Formula  Symmetry  Functional  Energy of formation [eV/atom]
WN₂  R3̄m  DFT (LDA)  -0.41
InCoSc₂  P4/mmm  DFT (r2SCAN)  -0.49
PCl₂  P1̄  r2SCAN+D3(BJ)  -0.71
USbS  I4/mmm  MACE-MPA-0 (machine-learned potential)  -0.85